Simulation summary

VSe4 (C2/c) by r2SCAN+D3(BJ) → Se-site bond distance averaged over the first neighbor shell 2.310 Å
monoclinic Cr3Se4 (C2/m) by PBE → Se-site bond distance averaged over the first neighbor shell 2.587 Å
InGa2AlSe6 (Cm) by PBEsol → Se-site bond distance averaged over the first neighbor shell 2.577 Å
CdNi3Ge4Se8 (Pm) by PBE → Se-site bond distance averaged over the first neighbor shell 2.472 Å
Bi4O3Se3 (C2) by PBE+D3(BJ) → Se-site bond distance averaged over the first neighbor shell 2.844 Å
WVNbSe8 (Cm) by PBEsol → Se-site bond distance averaged over the first neighbor shell 2.506 Å
Ge2BiSb3Se8 (Pm) by PBEsol → Se-site bond distance averaged over the first neighbor shell 3.043 Å
Li2CSe3 (C2/m) by PBE → Se-site bond distance averaged over the first neighbor shell 1.869 Å
AlScGaInSe6 (Cm) by PBE → Se-site bond distance averaged over the first neighbor shell 2.629 Å